Simulation summary

Crystal; Functional; Remark; Distance to the nearest F atom (at the easiest hop's saddle) [Å]; Height above the clean surface's outermost atom (at the easiest hop's saddle) [Å]; Magnitude of its Hirshfeld spin moment (at the easiest hop's saddle) [μB]
adsorbed Mn monomer on fully F-capped Si(111) (one F per topmost Si); r2SCAN+rVV10; "functionals disagree on its spin; an idealized termination"; 2.17; 1.25; 5.73